Simulation summary

We ran PBE0-D3(BJ) on the gas-phase reaction Rh(C5Me5)(CO)2 → Rh(CO)2 + C5Me5 and found that its shortest Rh-C distance to the leaving ligand in the reactant is 2.224 Å, its longest Rh-C distance to the leaving ligand in the reactant is 2.281 Å, its total Wiberg-Mayer bond order to the leaving ligand is 0.93, its Bader charge on the leaving ligand in the reactant is -0.11 e and its electronic dissociation energy to unrelaxed fragments is 406 kJ/mol. We ran PBE0-D3(BJ) on the gas-phase reaction Rh(allyl)3 → Rh(allyl)2 + allyl and found that its shortest Rh-C distance to the leaving ligand in the reactant is 2.159 Å, its longest Rh-C distance to the leaving ligand in the reactant is 2.214 Å, its total Wiberg-Mayer bond order to the leaving ligand is 1.09, its Bader charge on the leaving ligand in the reactant is -0.16 e and its electronic dissociation energy to unrelaxed fragments is 319 kJ/mol. When the gas-phase reaction Rh(MeCp)(cod) → Rh(MeCp) + cod (cod: 1,5-cyclooctadiene) is calculated with PBE0-D3(BJ), the shortest Rh-C distance to the leaving ligand in the reactant is 2.097 Å, the longest Rh-C distance to the leaving ligand in the reactant is 2.112 Å, the total Wiberg-Mayer bond order to the leaving ligand is 2.03, the Bader charge on the leaving ligand in the reactant is -0.23 e and the electronic dissociation energy to unrelaxed fragments is 503 kJ/mol.